BaCu2O2 (space group I41/amd), at 3 GPa | DFT (r2SCAN) (remark: doubtful: the differences between the cells may be largely numerical noise or rounding) | lowest zone-center optical phonon frequency (negative if imaginary) 41.51 1/cm
Ga3InSeTe3 (space group P3m1, trigonal), -0.75% biaxial strain in the (0001) plane | DFT-LDA | calculated energy band gap 0.2 eV
Mo2S5Te3Ti2 (space group P3m1, trigonal), +2.25% uniaxial strain along [1-100] | r2SCAN+D3(BJ)-ATM | cell volume per atom 22 Å^3/atom
SrRhFeB2 (space group I-4m2) | DFT (r2SCAN) (remark: doubtful: a missing or small moment may come from starting with too little spin, or none) | ρ 5.835 g cm⁻³ | mean nearest-neighbour distance 2.274 angstrom | lattice constant a 3.811 angstrom | unit-cell edge length c 10.50 angstrom | ⟨d_NN⟩ (Rh site, 4-fold coordination) 2.031 angstrom
ScRhCu2 (space group P4/mmm) | DFT (r2SCAN) | E_form -0.5 eV/atom
CdHg2S6Zn3 (space group P3m1, trigonal) | Stillinger-Weber (force field) | elastic stiffness constant C44 25.93 GPa | Hill-averaged Poisson ratio 0.333 | longitudinal wave speed c_L in a polycrystal 4.726 km/s | transverse wave speed c_T in a polycrystalline solid 2.366 km/s | Debye temperature derived from elastic moduli 280.9 K
Br4InKRb2 (space group P2/m, monoclinic), +2% uniaxial strain along [001], other dimensions held | DFT (r2SCAN) (remark: without LO-TO splitting) | ω_max(Γ) 117 1/cm
rhombohedral Al4C3, +2.25% shear strain between [1-100] and [0001] | SevenNet-l3i5 (machine-learned potential) | E_strain 1.868 meV atom⁻¹ | shear stress 2.286 GPa